First-principles data

Crystal	Space group	Theory	Result
tetragonal BaSrAl	I4mm, No. 107	r2SCAN	N_5d(E_F) of Ba in states/(eV·Ba atom) 0.64; N_4d(E_F) of Sr in states/(eV·Sr atom) 0.43; N_3p(E_F) of Al in states/(eV·Al atom) 0.64
orthorhombic PaNCl	Pmmn, No. 59	r²SCAN+rVV10	magnetic moment 0.33 μ_B/atom
CsAs4O6Br	P6/mmm	r²SCAN+rVV10	magnitude of C_Q(As) 187 MHz; highest nuclear quadrupole resonance frequency of arsenic 93.6 MHz; EFG V_zz (O) 10.3 ×10²¹ V/m²; asymmetry parameter η of the O EFG tensor 0.88; magnitude of C_Q(O) 6.36 MHz; highest nuclear quadrupole resonance frequency of oxygen 1.72 MHz
tetragonal La2CoGaSb	P4/mmm, No. 123	r²SCAN+rVV10	small-sphere absorption in water over the 400–700 nm range 12 μm²/μm³; small-sphere absorption in water over the 700–1350 nm range 4.9 μm²/μm³
WCrB	Pnma	r2SCAN	second-order elastic constant C11 575 GPa; second-order elastic constant C12 262 GPa; second-order elastic constant C13 197 GPa; second-order elastic constant C22 540 GPa; second-order elastic constant C23 206 GPa; second-order elastic constant C33 582 GPa
cubic La4AuIn12	Im-3m, No. 229	r2SCAN	imaginary part of the interband dielectric function at 3 eV 9.5; imaginary part of the interband dielectric function at 5 eV 7.9
cubic TlHg2UCl6	Fm-3m, No. 225	r²SCAN+U	distance to the convex hull 147 meV/atom; mass per unit volume 4.72 g/cm3
tetragonal HoCo2Ge2	I4/mmm, No. 139	r2SCAN	total magnetization excluding 4f moments 0.00 μB per formula unit